Task: estimate the rev-vdW-DF2//r2SCAN+rVV10 result for the etch step *Hf + *OH + HF(g) + H2O(g) → *Hf-F + H2O(g) + H2O(g) (HF turning OH into H2O, with H2O as the proton's relay) on OH-terminated a-HfO₂, 6.7 OH/nm² (1.19 nm² surface cell) (remark: not checked against measurements; a better way to the gas may need less; one patch of a glass that a learned potential made).
Answer: desorption energy (E_des) of both product molecules 1.02 eV